{"formula": "VRuCoSi3", "sg": "No. 160", "case": "Cu_Ru center, 1/4 substitution", "xc": "GGA-PBEsol", "substitution energy E_sub [eV]": 0.5}
{"formula": "BaSrMgIn", "sg": "No. 216", "case": "Ag_Mg center, 1/8 substitution", "xc": "PET-OMat-S (machine-learned potential)", "substitution energy E_sub [eV]": -0.3}
{"formula": "SrSiO3", "sg": "Pna21", "case": "Ge substituting for Si, 1 in 8", "xc": "r²SCAN", "substitution energy E_sub [eV]": 3.8}
{"formula": "chalcopyrite CuGaSe2", "case": "Bi_Se center, 1/16 substitution", "xc": "MACE-MPA-0 (machine-learned potential)", "substitution energy E_sub [eV]": 1.8}